DFT results

At the r2SCAN level, Zr<sub>3</sub>Ir<sub>2</sub>PdZn<sub>3</sub> (P-62m, #189) shows an electric field gradient (EFG) V<sub>zz</sub> at zirconium nuclei of 6.23 ×10²¹ V/m², a Zr quadrupolar asymmetry parameter η<sub>Q</sub> of 0.33, an unsigned quadrupole coupling constant (QCC) of Zr of 26.5 MHz, a max. NQR freq. (Zr) of 7.79 MHz, an electric field gradient (EFG) V<sub>zz</sub> at palladium nuclei of 2.68 ×10²¹ V/m² and a Pd quadrupolar asymmetry parameter η<sub>Q</sub> of 0.00. According to r2SCAN, Sc<sub>2</sub>O<sub>2</sub>Te (I4/mmm, #139) has an electron eff. mass (ab plane) of 1.0 m₀ and an electron mass parallel to the c-axis of 31 m₀. At the r²SCAN+U level, FeTaNbO6 (P42nm) shows a m<sub>e</sub>* of 1.90 m₀. At the r2SCAN level, Pd<sub>13</sub>In<sub>5</sub> (C2/m, #12) shows a density of states at the Fermi level of 0.26 per eV per atom. According to r2SCAN, HfZr<sub>2</sub>NiCu<sub>2</sub>In<sub>3</sub> (Amm2, #38) has a L* of 78, a redness (a*) of -4, a CIELAB b* (+ yellow, − blue) of 5 and a CIELAB chroma C* of 6. According to r2SCAN, Sr<sub>3</sub>Zn<sub>2</sub>In (P4/mmm, #123) has a maximum ρλ over the transport axes of 23.3 ×10⁻¹⁶ Ω m². At the r2SCAN level, CaAl<sub>2</sub>F<sub>8</sub> (C2/c, #15) shows a m*<sub>h</sub>,b of 3.9 m₀, a hole effective mass along a direction 3° from [10−1] of 10 m₀ and a hole effective mass along a direction 10° from [101] of 16 m₀. According to r2SCAN, RuIrPd2 (R3m) has a bulk elastic modulus of 253 GPa. At the r²SCAN+rVV10 level, AcIClF (R3m, #160) shows a m<sub>e</sub>* of 0.75 m₀. At the r2SCAN level, YZrFe6B4 (Pmmm) shows a stiffness matrix element C<sub>44</sub> of 119 GPa, a stiffness matrix element C<sub>55</sub> of 114 GPa and a stiffness matrix element C<sub>66</sub> of 109 GPa. At the r²SCAN+rVV10 level, Rb2MgSnTe4 (I-42m) shows an electron density-of-states effective mass of 0.42 m₀, an effective density of states for electrons at T = 300 K of 6.9e+18 cm^-3, an energy separation to the next conduction band of 2.12 eV, an effective mass (holes) of 0.88 m₀, an effective hole mass for density of states calculations of 2.7 m₀ and a hole effective density of states (Nv) at 300 K of 1.1e+20 cm^-3. According to HSE06, NaAg2CeBr6 (R3) has a maximum magnitude of the atomic-sphere moment μ(Ce) of 0.99 μ_B. At the r²SCAN+U+rVV10 level, Tl<sub>2</sub>MnCl<sub>4</sub> (P2<sub>1</sub>/m, #11) shows an electron density-of-states effective mass of 0.98 m₀, an effective density of states for electrons at T = 300 K of 2.4e+19 cm^-3, an energy distance to the next-lowest conduction band with the same spin orientation of 0.14 eV, an effective mass (holes) of 2.9 m₀, an effective hole mass for density of states calculations of 8.0 m₀ and a hole effective density of states (Nv) at 300 K of 5.6e+20 cm^-3. At the r²SCAN+rVV10 level, La<sub>3</sub>Te<sub>2</sub>S<sub>2</sub> (C2/m, #12) shows a shortest La–S bond length of 2.83 angstrom and a shortest La–Te bond length of 3.24 angstrom. At the r2SCAN level, Pd<sub>4</sub>Pt<sub>4</sub>Bi (I4/mmm, #139) shows a reflectance at 450 nm of 65 %, a reflectance at 550 nm of 67 %, a reflectance at 633 nm of 71 % and a reflectance at 650 nm of 71 %. At the r2SCAN level, Sr2Al2Ge3 (C2/m) shows a shear modulus of 32.6 GPa, a Young's modulus E of 80.7 GPa, a Poisson ratio (ν) of 0.24, a density of 4.23 g/cm³, a bulk modulus of 51.3 GPa and an A<sub>U</sub> of 0.33. At the r2SCAN level, K2UHfN4 (P2/m) shows an electric field gradient (EFG) V<sub>zz</sub> at uranium nuclei of 69.6 ×10²¹ V/m², a U quadrupolar asymmetry parameter η<sub>Q</sub> of 0.36, an electric field gradient (EFG) V<sub>zz</sub> at hafnium nuclei of 19.0 ×10²¹ V/m², a Hf quadrupolar asymmetry parameter η<sub>Q</sub> of 0.74, an unsigned quadrupole coupling constant (QCC) of Hf of 1548 MHz and a max. NQR freq. (Hf) of 312 MHz. According to r2SCAN, Ca<sub>3</sub>PdZn<sub>2</sub> (Pnma, #62) has an average Ca Bader charge of 1.31 e, an average Pd Bader charge of -1.55 e and an average Zn Bader charge of -1.19 e. According to r2SCAN, La2ScAgO (P4/mmm) has a cell volume per atom of 23 Å^3/atom. According to r²SCAN+rVV10, LaAsSe (Cmce, #64) has a 5d-projected electron count per La site in the occupied bands of 1.9, a 4f-projected electron count per La site in the occupied bands of 0.2, an occupied La 4f band centre relative to E<sub>F</sub> of -1.58 eV, a 4s-projected electron count per As site in the occupied bands of 1.7, an occupied As 4s band centre relative to E<sub>F</sub> of -10.28 eV and a 4p-projected electron count per As site in the occupied bands of 3.4. According to r²SCAN+rVV10 shifted to the HSE06 gap, Rb<sub>2</sub>InPuCl<sub>6</sub> (P2<sub>1</sub>/c, #14) has a direct absorption onset at α = 1 μm⁻¹ of 3.38 eV, a theoretical E<sub>onset</sub> − E<sub>g</sub> of 0.34 eV, a direct absorption onset at α = 10 μm⁻¹ of 4.42 eV, a direct contribution to the absorption coefficient at 589 nm of 0.00 per μm and an ideal solar conversion efficiency of a 0.5 micron thick PV cell without phonon-assisted absorption of 1.0 %. According to r2SCAN, Sc<sub>3</sub>ZnGa<sub>3</sub> (C2/m, #12) has a cell volume per atom of 19 Å^3/atom. At the r2SCAN level, Y<sub>6</sub>ZnIn (I4/mmm, #139) shows a density of states at the Fermi level of 0.51 per eV per atom. At the r2SCAN level, YSc<sub>2</sub> (Cmcm, #63) shows an intraband plasma frequency of 2.78 eV, a √⟨v_F²⟩ of 3.05 ×10⁵ m/s, a resistivity–mean free path product (ρλ) of 20.2 ×10⁻¹⁶ Ω m², a ħω_p,min of 2.20 eV, a largest intraband plasma frequency of 3.42 eV and a ρλ product along the best axis of 13.5 ×10⁻¹⁶ Ω m². According to r2SCAN, YGa<sub>4</sub> (P2<sub>1</sub>/m, #11) has an average QTAIM atomic volume of Y of 17.0 Å3 and an average QTAIM atomic volume of Ga of 20.3 Å3. At the r²SCAN shifted to the HSE06 gap level, Hf(SO<sub>4</sub>)<sub>2</sub> (Pnma, #62) shows a refractive index at 589 nm for light polarized along a of 1.78, a refractive index n<sub>b</sub> at 589 nm of 1.77 and a refractive index for 589 nm light polarised parallel to the c-axis of 1.76. At the r²SCAN+rVV10 shifted to the HSE06 gap level, TlIn<sub>2</sub>PaBr<sub>8</sub> (P2/m, #10) shows a refractive index n (λ → ∞) of 2.12, an ε<sub>∞</sub> of 4.49, an index of refraction at 589 nm of 2.05, a Δn(λ → ∞) of 0.144, a 589 nm birefringence of 0.407 and a direct absorption onset at α = 1 μm⁻¹ of 1.73 eV. According to r2SCAN, TaNi<sub>6</sub>Cu<sub>5</sub> (P2/m, #10) has an electric field gradient (EFG) V<sub>zz</sub> at tantalum nuclei of 2.52 ×10²¹ V/m², a Ta quadrupolar asymmetry parameter η<sub>Q</sub> of 0.67, an unsigned quadrupole coupling constant (QCC) of Ta of 193 MHz and a max. NQR freq. (Ta) of 39.5 MHz. According to r2SCAN, K<sub>2</sub>PuW<sub>3</sub>O<sub>12</sub> (R-3m, #166) has an energy separation to the next valence band of the same spin of 0.23 eV. At the r2SCAN level, La<sub>2</sub>SF<sub>4</sub> (P4<sub>2</sub>/mnm, #136) shows a splitting of the top two valence bands of 0.00 eV. At the r²SCAN+SOC level, cubic KBiF6 (Ia-3) shows a SOC-induced valence-band spin splitting of 0.00 meV, a valence-band spin-splitting coefficient α of 0.00 eV Å, a spin splitting of the conduction band of 0.00 meV and a spin-splitting strength α in the conduction band of 0.00 eV Å. According to r2SCAN, BaMg<sub>2</sub>PdAl (P4/mmm, #123) has a bare intraband plasma frequency ħω_p of 2.71 eV, a smallest principal Drude plasma energy ħω_p of 2.59 eV, an energy of the lowest plasmon mode of 10.23 eV, an opaque-surface solar absorptance α<sub>sol</sub> of 52 %, a light transmittance τ<sub>v</sub> of a 10 nm layer of 23 % and a spectral width of the hyperbolic regime of 0.00 eV.